Computed values

InGaZnO₄ (amorphous), O atom (neighbours Ga at 1.83 Å (which has 4 O), Ga at 1.92 Å (4 O), In at 2.28 Å (4 O); 2.8 Å from the defect) at an O vacancy (charge 0; the missing O was bonded to 2 In and 2 Ga; nearest metals In at 1.6 Å, Ga at 2.0 Å, Ga at 2.4 Å, In at 2.6 Å and Zn at 2.9 Å), spectrum broadened by 1 eV, photon energies calibrated using the experimental ZnO peak
functional: r2SCAN with half a core hole
remark: not checked against measurements; a learned potential made the glass
maximum cross-section σ_max of the 1st of 3 O K-edge absorption peaks: 0.77 Mb
O K-edge absorption cross section at the 2nd of 3 peaks: 0.91 Mb
O K-edge NEXAFS cross section at the 3rd of 3 maxima: 0.79 Mb